First-principles data

When Tb₂GaSe [No. 63] is calculated with r2SCAN, the formation energy is -1.45 eV per atom.